Relaxed structures from a DFT study of Cr on Ga's site at the threading edge (a-type) dislocation in GaN (P63mc)

They can include metastable forms and reference structures, such as a clean host or a free molecule. Learned potentials proposed many of the starting structures, and made any amorphous part.

The defect in the dipole's cell (CrGa339N340, net moment 3 μB), relaxed in r2SCAN:
680
Lattice="27.1075 0 -0.0001 1.6682 27.6389 -0.0003 0 0 10.3674" pbc="T T T"
Ga 19.432 0.194 0.003
Ga 22.784 0.181 -0.001
Ga 26.187 0.336 0.001
Ga 16.03 0.363 0.004
Ga 2.494 0.527 0
Ga 12.64 0.55 0.002
Ga 5.895 0.692 0
Ga 9.257 0.704 0.001
Ga 7.584 3.466 0
Ga 18.039 8.45 -0.001
Ga 21.162 8.381 -0.001
Ga 19.648 11.193 0.001
Ga 22.717 11.151 -0.001
Ga 16.618 11.346 0
Ga 21.195 13.923 0.001
Ga 18.189 14.092 0.002
Ga 15.207 14.309 -0.001
Ga 19.749 16.798 0.008
Ga 16.788 17.069 0.004
Ga 13.786 17.259 0.003
Ga 10.735 17.382 0
Ga 18.467 19.808 0.019
Ga 15.433 19.989 0.007
Ga 12.338 20.117 0.003
Ga 9.207 20.174 0
Ga 24.836 22.441 0.022
Ga 17.325 22.653 0.009
Ga 14.082 22.809 0.002
Ga 10.842 22.899 0
Ga 22.776 25.037 0.011
Ga 26.24 25.225 0.001
Ga 19.269 25.26 0.011
Ga 2.548 25.429 -0.001
Ga 15.892 25.428 0.003
Ga 9.235 25.635 0
Ga 12.548 25.58 0.001
Ga 21.362 19.322 0.132
Ga 20.443 22.572 0.117
N 21.162 8.386 1.948
N 24.297 8.402 1.947
N 18.037 8.46 1.948
N 27.41 8.516 1.945
N 14.951 8.613 1.946
N 3.342 8.733 1.938
N 11.94 8.827 1.933
N 6.171 9.141 1.893
N 9.126 9.208 1.884
N 19.653 11.21 1.942
N 22.715 11.164 1.939
N 25.77 11.245 1.937
N 16.628 11.37 1.943
N 1.665 11.457 1.936
N 13.636 11.574 1.939
N 4.598 11.772 1.923
N 10.701 11.845 1.921
N 7.641 11.929 1.917
N 21.199 13.947 1.932
N 24.23 13.962 1.927
N 18.207 14.127 1.941
N 27.213 14.183 1.932
N 15.222 14.335 1.942
N 3.07 14.459 1.931
N 12.242 14.547 1.936
N 6.107 14.63 1.93
N 9.19 14.657 1.932
N 22.725 16.648 1.906
N 19.777 16.869 1.938
N 25.672 16.89 1.922
N 16.802 17.096 1.945
N 1.528 17.172 1.933
N 4.565 17.348 1.936
N 13.798 17.279 1.943
N 7.65 17.42 1.938
N 10.742 17.395 1.941
N 24.117 19.563 1.906
N 18.472 19.835 1.947
N 27.012 19.876 1.923
N 15.435 20.003 1.949
N 2.955 20.053 1.937
N 12.34 20.123 1.948
N 6.07 20.152 1.943
N 9.209 20.176 1.946
N 19.43 0.164 1.971
N 22.778 0.15 1.969
N 16.033 0.331 1.967
N 26.181 0.297 1.965
N 2.491 0.491 1.964
N 12.642 0.519 1.966
N 5.894 0.669 1.969
N 9.256 0.684 1.97
N 17.806 2.937 1.964
N 21.12 2.876 1.962
N 24.436 2.908 1.962
N 0.7 3.043 1.963
N 14.443 3.092 1.963
N 4.119 3.242 1.967
N 11.039 3.289 1.968
N 7.582 3.455 1.981
N 19.512 5.635 1.957
N 22.763 5.615 1.956
N 16.247 5.731 1.959
N 26.035 5.676 1.958
N 2.252 5.827 1.962
N 12.933 5.903 1.962
N 5.669 6.099 1.974
N 9.521 6.178 1.971
N 21.421 19.638 1.96
N 20.617 22.449 1.958
N 24.806 22.385 1.98
N 17.341 22.634 1.962
N 28.165 22.658 1.95
N 4.345 22.818 1.951
N 14.082 22.798 1.958
N 7.601 22.896 1.953
N 10.842 22.889 1.955
N 22.757 24.999 1.982
N 19.28 25.216 1.973
N 26.231 25.18 1.966
N 2.546 25.395 1.959
N 15.894 25.399 1.964
N 5.912 25.556 1.96
N 9.235 25.616 1.962
N 12.549 25.559 1.963
Cr 23.189 21.183 2.456
Ga 19.453 2.02 2.592
Ga 22.78 2.006 2.591
Ga 26.148 2.137 2.592
Ga 16.089 2.171 2.593
Ga 2.447 2.327 2.595
Ga 12.7 2.361 2.595
Ga 5.88 2.523 2.598
Ga 9.284 2.543 2.598
Ga 21.133 4.721 2.591
Ga 17.858 4.782 2.591
Ga 24.411 4.752 2.591
Ga 0.623 4.877 2.592
Ga 14.547 4.929 2.591
Ga 4.013 5.074 2.598
Ga 11.161 5.129 2.595
Ga 7.565 5.316 2.635
Ga 19.577 7.477 2.593
Ga 22.736 7.456 2.592
Ga 25.892 7.514 2.592
Ga 16.44 7.571 2.593
Ga 1.908 7.65 2.594
Ga 13.349 7.724 2.593
Ga 4.94 7.864 2.595
Ga 10.353 7.931 2.591
Ga 21.173 10.22 2.593
Ga 24.266 10.236 2.591
Ga 18.094 10.297 2.594
Ga 27.336 10.352 2.591
Ga 15.062 10.456 2.592
Ga 3.237 10.572 2.588
Ga 12.071 10.664 2.587
Ga 6.157 10.938 2.588
Ga 9.153 10.989 2.585
Ga 19.658 13.036 2.593
Ga 22.72 12.985 2.589
Ga 25.78 13.07 2.587
Ga 16.651 13.211 2.591
Ga 1.669 13.296 2.585
Ga 13.664 13.416 2.589
Ga 4.632 13.585 2.588
Ga 7.654 13.726 2.588
Ga 10.689 13.652 2.59
Ga 21.198 15.754 2.59
Ga 24.262 15.768 2.582
Ga 18.22 15.964 2.59
Ga 27.235 16.016 2.582
Ga 15.242 16.177 2.592
Ga 3.094 16.287 2.586
Ga 6.124 16.447 2.589
Ga 12.238 16.371 2.592
Ga 9.189 16.473 2.59
Ga 22.743 18.423 2.577
Ga 19.876 18.714 2.592
Ga 25.654 18.713 2.583
Ga 16.897 18.938 2.596
Ga 1.48 19.009 2.584
Ga 13.852 19.112 2.593
Ga 4.536 19.176 2.587
Ga 7.644 19.247 2.589
Ga 10.76 19.223 2.591
Ga 18.949 21.637 2.573
Ga 26.573 21.666 2.576
Ga 15.663 21.829 2.586
Ga 2.746 21.873 2.58
Ga 5.993 21.981 2.585
Ga 9.218 22.007 2.588
Ga 12.436 21.954 2.589
Ga 20.957 24.221 2.589
Ga 24.556 24.22 2.594
Ga 17.534 24.463 2.588
Ga 28 24.477 2.585
Ga 4.266 24.647 2.587
Ga 14.181 24.633 2.59
Ga 7.585 24.731 2.589
Ga 10.877 24.726 2.59
Ga 22.768 26.885 2.592
Ga 26.179 27.023 2.591
Ga 19.36 27.05 2.591
Ga 2.492 27.226 2.591
Ga 15.963 27.237 2.593
Ga 5.892 27.397 2.591
Ga 12.585 27.404 2.592
Ga 9.244 27.462 2.592
Ga 7.667 8.438 2.716
N 23.422 21.25 4.383
N 21.133 4.735 4.549
N 17.86 4.796 4.55
N 24.41 4.77 4.549
N 19.58 7.475 4.54
N 22.734 7.457 4.54
N 25.887 7.514 4.537
N 1.894 7.644 4.532
N 16.45 7.564 4.538
N 13.373 7.709 4.531
N 4.913 7.841 4.524
N 10.394 7.902 4.518
N 7.677 8.145 4.512
N 21.171 10.21 4.535
N 24.27 10.226 4.533
N 18.089 10.281 4.535
N 27.345 10.336 4.53
N 15.057 10.434 4.533
N 3.251 10.552 4.527
N 12.066 10.644 4.526
N 6.176 10.892 4.506
N 9.143 10.949 4.501
N 19.646 13.015 4.53
N 22.722 12.97 4.527
N 25.795 13.051 4.524
N 16.634 13.183 4.532
N 1.69 13.273 4.526
N 13.649 13.392 4.532
N 4.652 13.559 4.52
N 10.676 13.629 4.521
N 7.658 13.704 4.516
N 21.187 15.726 4.52
N 24.271 15.745 4.511
N 18.193 15.924 4.528
N 27.249 15.992 4.52
N 15.228 16.153 4.535
N 3.108 16.266 4.525
N 6.131 16.432 4.526
N 12.227 16.352 4.532
N 9.187 16.459 4.528
N 22.727 18.379 4.483
N 19.806 18.634 4.512
N 25.638 18.684 4.508
N 16.887 18.915 4.54
N 1.477 18.989 4.527
N 13.847 19.098 4.54
N 4.537 19.166 4.533
N 7.644 19.24 4.535
N 10.758 19.215 4.538
N 18.912 21.62 4.542
N 26.604 21.679 4.541
N 2.752 21.88 4.541
N 5.994 21.987 4.543
N 9.22 22.012 4.545
N 12.438 21.957 4.548
N 19.451 2.042 4.557
N 22.782 2.031 4.556
N 16.09 2.196 4.555
N 26.151 2.171 4.554
N 2.45 2.363 4.557
N 12.701 2.389 4.559
N 5.884 2.549 4.567
N 9.284 2.564 4.568
N 0.62 4.902 4.55
N 14.555 4.946 4.55
N 4.011 5.103 4.56
N 11.168 5.152 4.559
N 7.575 5.327 4.592
N 15.663 21.827 4.55
N 20.965 24.264 4.559
N 24.559 24.288 4.564
N 17.536 24.484 4.559
N 28.001 24.515 4.551
N 4.267 24.672 4.55
N 7.587 24.749 4.551
N 10.879 24.741 4.553
N 14.183 24.65 4.555
N 22.766 26.911 4.567
N 19.362 27.081 4.559
N 26.185 27.066 4.557
N 2.496 27.265 4.554
N 15.963 27.265 4.558
N 5.896 27.426 4.557
N 12.584 27.427 4.559
N 9.246 27.484 4.558
Ga 24.065 19.588 5.111
Ga 24.798 22.412 5.103
Ga 19.431 0.193 5.186
Ga 22.784 0.18 5.183
Ga 26.186 0.335 5.183
Ga 16.03 0.362 5.187
Ga 2.493 0.527 5.184
Ga 12.64 0.549 5.185
Ga 5.895 0.692 5.184
Ga 9.257 0.704 5.184
Ga 21.121 2.896 5.182
Ga 24.439 2.933 5.181
Ga 17.805 2.959 5.182
Ga 0.702 3.075 5.182
Ga 14.444 3.119 5.182
Ga 4.12 3.276 5.182
Ga 11.039 3.322 5.181
Ga 7.583 3.466 5.183
Ga 19.514 5.643 5.18
Ga 22.763 5.625 5.18
Ga 16.252 5.74 5.177
Ga 26.032 5.689 5.178
Ga 2.247 5.842 5.175
Ga 12.94 5.912 5.171
Ga 5.671 6.122 5.171
Ga 9.513 6.211 5.167
Ga 18.038 8.449 5.182
Ga 21.162 8.38 5.182
Ga 24.297 8.397 5.182
Ga 27.409 8.506 5.182
Ga 14.957 8.594 5.182
Ga 3.337 8.714 5.181
Ga 11.951 8.803 5.178
Ga 6.21 9.085 5.163
Ga 9.104 9.153 5.156
Ga 19.648 11.192 5.185
Ga 22.717 11.15 5.183
Ga 25.78 11.23 5.182
Ga 16.618 11.345 5.183
Ga 1.679 11.437 5.178
Ga 13.628 11.549 5.18
Ga 4.622 11.743 5.175
Ga 10.685 11.816 5.175
Ga 7.645 11.904 5.173
Ga 21.194 13.922 5.185
Ga 24.242 13.942 5.181
Ga 18.189 14.092 5.184
Ga 27.232 14.163 5.176
Ga 15.207 14.309 5.183
Ga 3.091 14.437 5.177
Ga 12.226 14.524 5.182
Ga 6.117 14.614 5.178
Ga 9.185 14.641 5.179
Ga 22.731 16.616 5.186
Ga 19.747 16.799 5.19
Ga 25.681 16.873 5.171
Ga 16.788 17.069 5.187
Ga 1.539 17.153 5.176
Ga 4.572 17.335 5.18
Ga 13.786 17.259 5.186
Ga 7.65 17.41 5.181
Ga 10.735 17.383 5.184
Ga 18.468 19.806 5.203
Ga 26.988 19.863 5.173
Ga 2.944 20.046 5.179
Ga 15.433 19.989 5.19
Ga 12.338 20.117 5.186
Ga 6.065 20.15 5.182
Ga 9.207 20.174 5.183
Ga 17.328 22.651 5.194
Ga 28.165 22.677 5.167
Ga 4.343 22.832 5.178
Ga 14.083 22.809 5.186
Ga 7.6 22.907 5.181
Ga 10.842 22.898 5.183
Ga 22.774 25.035 5.196
Ga 26.236 25.221 5.183
Ga 19.273 25.255 5.2
Ga 2.546 25.428 5.181
Ga 15.893 25.427 5.187
Ga 5.913 25.58 5.182
Ga 9.235 25.635 5.183
Ga 12.548 25.58 5.184
Ga 21.351 19.316 5.32
Ga 20.451 22.558 5.299
N 26.184 0.301 7.147
N 2.492 0.493 7.147
N 17.805 2.937 7.147
N 21.12 2.877 7.146
N 24.436 2.909 7.146
N 0.701 3.044 7.146
N 14.442 3.093 7.147
N 19.512 5.635 7.141
N 22.763 5.615 7.14
N 16.247 5.731 7.143
N 26.035 5.676 7.141
N 2.253 5.828 7.146
N 12.933 5.903 7.145
N 21.162 8.385 7.132
N 24.297 8.402 7.13
N 18.037 8.459 7.132
N 27.411 8.516 7.128
N 14.95 8.611 7.13
N 3.342 8.733 7.122
N 11.939 8.827 7.117
N 6.171 9.141 7.076
N 9.125 9.207 7.068
N 19.653 11.208 7.125
N 22.715 11.163 7.123
N 25.77 11.245 7.121
N 16.626 11.366 7.127
N 1.665 11.457 7.12
N 13.635 11.572 7.122
N 4.597 11.772 7.106
N 10.7 11.844 7.105
N 7.64 11.929 7.1
N 21.198 13.945 7.116
N 24.229 13.962 7.112
N 18.2 14.116 7.123
N 27.213 14.181 7.115
N 15.22 14.332 7.125
N 3.07 14.459 7.115
N 12.24 14.546 7.119
N 6.106 14.63 7.114
N 9.189 14.656 7.115
N 22.722 16.652 7.1
N 19.753 16.84 7.121
N 25.673 16.881 7.103
N 16.794 17.091 7.129
N 1.527 17.172 7.116
N 4.564 17.348 7.12
N 13.793 17.278 7.127
N 7.649 17.42 7.122
N 10.739 17.395 7.124
N 24.103 19.547 7.052
N 21.344 19.565 7.129
N 18.444 19.831 7.134
N 27.009 19.877 7.112
N 15.421 20.003 7.131
N 2.954 20.054 7.121
N 12.334 20.123 7.131
N 6.069 20.152 7.126
N 9.207 20.176 7.129
N 24.868 22.441 7.098
N 20.543 22.474 7.132
N 17.324 22.634 7.147
N 28.189 22.671 7.127
N 4.351 22.82 7.133
N 14.076 22.8 7.141
N 7.602 22.897 7.137
N 10.84 22.89 7.139
N 2.551 25.4 7.142
N 15.892 25.401 7.148
N 5.914 25.558 7.144
N 9.235 25.617 7.146
N 12.548 25.56 7.147
N 19.43 0.166 7.154
N 22.778 0.151 7.153
N 16.031 0.335 7.15
N 12.642 0.52 7.15
N 5.894 0.67 7.153
N 9.256 0.684 7.154
N 4.12 3.242 7.151
N 11.039 3.29 7.151
N 7.583 3.456 7.165
N 5.669 6.099 7.157
N 9.52 6.177 7.155
N 22.759 24.999 7.169
N 19.276 25.227 7.159
N 26.24 25.192 7.15
Ga 22.706 18.447 7.746
Ga 25.648 18.696 7.75
Ga 19.453 2.022 7.776
Ga 22.779 2.008 7.775
Ga 26.149 2.139 7.776
Ga 16.088 2.173 7.777
Ga 2.448 2.329 7.779
Ga 12.7 2.361 7.779
Ga 5.881 2.524 7.782
Ga 9.284 2.543 7.782
Ga 21.133 4.722 7.775
Ga 17.858 4.782 7.775
Ga 24.411 4.752 7.774
Ga 0.624 4.878 7.776
Ga 14.546 4.929 7.774
Ga 4.013 5.074 7.782
Ga 11.161 5.129 7.778
Ga 7.565 5.316 7.819
Ga 19.577 7.476 7.777
Ga 22.736 7.456 7.776
Ga 25.892 7.514 7.776
Ga 16.439 7.571 7.777
Ga 1.908 7.651 7.777
Ga 13.348 7.724 7.776
Ga 4.94 7.864 7.779
Ga 10.352 7.931 7.774
Ga 21.173 10.219 7.776
Ga 24.266 10.236 7.775
Ga 18.094 10.296 7.777
Ga 27.336 10.352 7.774
Ga 15.06 10.454 7.776
Ga 3.237 10.572 7.771
Ga 12.07 10.664 7.771
Ga 6.156 10.938 7.771
Ga 9.153 10.989 7.769
Ga 19.656 13.033 7.776
Ga 22.719 12.985 7.773
Ga 25.78 13.07 7.771
Ga 16.646 13.204 7.775
Ga 1.669 13.294 7.769
Ga 13.662 13.414 7.773
Ga 4.631 13.585 7.772
Ga 7.654 13.726 7.772
Ga 10.687 13.651 7.773
Ga 21.192 15.753 7.771
Ga 24.257 15.77 7.767
Ga 18.205 15.947 7.775
Ga 27.236 16.011 7.766
Ga 15.234 16.175 7.775
Ga 3.093 16.287 7.77
Ga 6.123 16.447 7.773
Ga 12.235 16.37 7.775
Ga 9.188 16.473 7.774
Ga 19.832 18.682 7.773
Ga 16.878 18.934 7.779
Ga 1.481 19.006 7.768
Ga 13.844 19.111 7.777
Ga 4.536 19.176 7.771
Ga 7.643 19.247 7.773
Ga 10.757 19.223 7.775
Ga 18.932 21.631 7.755
Ga 26.641 21.681 7.755
Ga 15.654 21.829 7.769
Ga 2.762 21.874 7.765
Ga 5.996 21.981 7.769
Ga 9.218 22.007 7.772
Ga 12.432 21.954 7.773
Ga 20.95 24.212 7.771
Ga 24.568 24.252 7.771
Ga 17.534 24.462 7.768
Ga 28.009 24.489 7.77
Ga 4.269 24.649 7.77
Ga 14.18 24.634 7.773
Ga 7.586 24.732 7.773
Ga 10.877 24.726 7.774
Ga 22.766 26.887 7.775
Ga 26.183 27.033 7.774
Ga 19.358 27.055 7.775
Ga 2.494 27.23 7.775
Ga 15.963 27.238 7.776
Ga 5.893 27.398 7.775
Ga 12.585 27.405 7.776
Ga 9.244 27.463 7.776
Ga 7.667 8.438 7.9
Ga 23.645 21.189 7.875
N 19.452 2.043 9.741
N 22.782 2.032 9.74
N 16.09 2.197 9.739
N 26.151 2.172 9.738
N 2.45 2.363 9.741
N 12.701 2.389 9.743
N 21.133 4.735 9.733
N 17.861 4.796 9.734
N 24.41 4.77 9.733
N 0.62 4.903 9.734
N 14.555 4.947 9.734
N 4.011 5.103 9.744
N 11.168 5.152 9.742
N 19.58 7.475 9.724
N 22.734 7.457 9.723
N 25.887 7.514 9.721
N 1.894 7.644 9.716
N 16.45 7.565 9.722
N 13.373 7.709 9.715
N 4.913 7.841 9.708
N 10.394 7.902 9.702
N 7.677 8.145 9.695
N 21.171 10.21 9.718
N 24.27 10.227 9.716
N 18.089 10.282 9.719
N 27.345 10.336 9.714
N 15.057 10.434 9.718
N 3.251 10.552 9.711
N 12.066 10.644 9.71
N 6.176 10.892 9.69
N 9.143 10.949 9.685
N 19.646 13.016 9.714
N 22.722 12.971 9.71
N 25.796 13.051 9.708
N 16.635 13.183 9.717
N 1.69 13.272 9.709
N 13.65 13.392 9.715
N 4.652 13.559 9.704
N 10.677 13.629 9.705
N 7.659 13.704 9.7
N 21.187 15.728 9.702
N 24.275 15.746 9.695
N 18.193 15.924 9.715
N 27.253 15.99 9.704
N 15.228 16.154 9.719
N 3.11 16.266 9.709
N 6.132 16.432 9.71
N 12.227 16.352 9.716
N 9.187 16.459 9.712
N 22.736 18.392 9.665
N 19.812 18.636 9.711
N 25.647 18.68 9.681
N 16.888 18.915 9.725
N 1.481 18.988 9.709
N 13.847 19.098 9.724
N 4.538 19.166 9.716
N 7.644 19.24 9.719
N 10.758 19.214 9.722
N 23.444 21.261 9.741
N 18.913 21.623 9.733
N 26.607 21.686 9.723
N 15.662 21.827 9.735
N 2.754 21.88 9.726
N 5.995 21.988 9.727
N 9.22 22.012 9.729
N 12.438 21.956 9.732
N 20.964 24.266 9.744
N 24.565 24.284 9.747
N 17.535 24.485 9.741
N 28.004 24.515 9.735
N 4.268 24.672 9.734
N 7.588 24.749 9.735
N 10.879 24.741 9.736
N 14.183 24.65 9.739
N 19.361 27.084 9.743
N 26.186 27.069 9.741
N 2.496 27.266 9.738
N 15.963 27.266 9.741
N 5.896 27.426 9.741
N 12.584 27.428 9.743
N 9.246 27.484 9.742
N 5.884 2.549 9.751
N 9.284 2.564 9.752
N 7.576 5.327 9.776
N 22.767 26.912 9.75
Ga 6.21 9.085 10.347
Ga 9.104 9.153 10.34
Ga 21.121 2.896 10.366
Ga 24.439 2.934 10.365
Ga 17.805 2.96 10.366
Ga 0.702 3.076 10.366
Ga 14.444 3.119 10.366
Ga 4.121 3.276 10.366
Ga 11.039 3.322 10.365
Ga 19.514 5.644 10.364
Ga 22.763 5.625 10.364
Ga 16.252 5.74 10.361
Ga 26.032 5.689 10.362
Ga 2.247 5.842 10.359
Ga 12.94 5.912 10.355
Ga 5.671 6.122 10.355
Ga 9.513 6.211 10.35
Ga 24.297 8.398 10.365
Ga 27.409 8.506 10.365
Ga 14.957 8.595 10.366
Ga 3.337 8.714 10.365
Ga 11.951 8.804 10.362
Ga 25.78 11.23 10.365
Ga 1.679 11.437 10.362
Ga 13.628 11.549 10.364
Ga 4.622 11.743 10.358
Ga 10.685 11.816 10.359
Ga 7.645 11.904 10.357
Ga 24.242 13.943 10.364
Ga 27.233 14.162 10.361
Ga 3.092 14.437 10.361
Ga 12.226 14.524 10.366
Ga 6.118 14.614 10.362
Ga 9.186 14.641 10.363
Ga 22.732 16.619 10.357
Ga 25.687 16.87 10.358
Ga 1.541 17.153 10.361
Ga 4.573 17.335 10.364
Ga 7.651 17.41 10.365
Ga 24.091 19.546 10.353
Ga 26.994 19.863 10.356
Ga 2.946 20.046 10.364
Ga 6.066 20.15 10.366
Ga 28.17 22.679 10.364
Ga 4.344 22.833 10.364
Ga 7.601 22.908 10.366
Ga 5.914 25.58 10.366
